Simulation summary

DFT-r2SCAN gives MgCuAu₂ (P4/mmm, no. 123) a volume-normalised absorption cross-section of a small spherical particle in water over 400–700 nm of 22 μm²/μm³ and a volume-normalised absorption cross-section of a small spherical particle in water over 700–1350 nm of 1.7 μm²/μm³. DFT-r2SCAN gives SrInGa3 (Cmcm) a volume-normalised absorption cross-section of a small spherical particle in water over 400–700 nm of 14 μm²/μm³ and a volume-normalised absorption cross-section of a small spherical particle in water over 700–1350 nm of 4.4 μm²/μm³. r2SCAN+rVV10 gives La₂GaBi (Cmcm, no. 63) a volume-normalised absorption cross-section of a small spherical particle in water over 400–700 nm of 14 μm²/μm³ and a volume-normalised absorption cross-section of a small spherical particle in water over 700–1350 nm of 5.1 μm²/μm³. DFT-r2SCAN predicts that Sc6MgAg5 (Immm) has a volume-normalised absorption cross-section of a small spherical particle in water over 400–700 nm of 26 μm²/μm³ and a volume-normalised absorption cross-section of a small spherical particle in water over 700–1350 nm of 10 μm²/μm³. DFT-r2SCAN gives Ba8RhPdPt2 (Cmmm) a volume-normalised absorption cross-section of a small spherical particle in water over 400–700 nm of 29 μm²/μm³ and a volume-normalised absorption cross-section of a small spherical particle in water over 700–1350 nm of 7.4 μm²/μm³. DFT-r2SCAN predicts that Mg₁₂RhCu₆ (Im3̄, no. 204) has a volume-normalised absorption cross-section of a small spherical particle in water over 400–700 nm of 13 μm²/μm³ and a volume-normalised absorption cross-section of a small spherical particle in water over 700–1350 nm of 2.1 μm²/μm³. DFT-r2SCAN predicts that BaGa2Sn (Pnma) has a volume-normalised absorption cross-section of a small spherical particle in water over 400–700 nm of 13 μm²/μm³ and a volume-normalised absorption cross-section of a small spherical particle in water over 700–1350 nm of 4.2 μm²/μm³. DFT-r2SCAN predicts that Mg4Ag3Ga4 (C2/m) has a volume-normalised absorption cross-section of a small spherical particle in water over 400–700 nm of 9.5 μm²/μm³ and a volume-normalised absorption cross-section of a small spherical particle in water over 700–1350 nm of 2.6 μm²/μm³. DFT-r2SCAN gives ZrTiRu (Imma, no. 74) a volume-normalised absorption cross-section of a small spherical particle in water over 400–700 nm of 11 μm²/μm³ and a volume-normalised absorption cross-section of a small spherical particle in water over 700–1350 nm of 3.6 μm²/μm³. DFT-r2SCAN predicts that Ta3W2Mo (Cmmm) has a volume-normalised absorption cross-section of a small spherical particle in water over 400–700 nm of 14 μm²/μm³ and a volume-normalised absorption cross-section of a small spherical particle in water over 700–1350 nm of 4.3 μm²/μm³. r2SCAN+rVV10 predicts that Ba₂Sr₅Bi₃P₂ (I4/mmm, no. 139) has a volume-normalised absorption cross-section of a small spherical particle in water over 400–700 nm of 9.2 μm²/μm³ and a volume-normalised absorption cross-section of a small spherical particle in water over 700–1350 nm of 3.7 μm²/μm³. DFT-r2SCAN gives Cu₂Au₃Zn₄ (Immm, no. 71) a volume-normalised absorption cross-section of a small spherical particle in water over 400–700 nm of 22 μm²/μm³ and a volume-normalised absorption cross-section of a small spherical particle in water over 700–1350 nm of 1.4 μm²/μm³.